Calculated properties

orthorhombic AgGaTeS (I2₁2₁2₁) | MS-PBEl (remark: doubtful: it includes the strain energy of another functional's geometry) | energy of mixing from AgGaS2 and AgGaTe2 in the I-42d structure: 39.33 meV/atom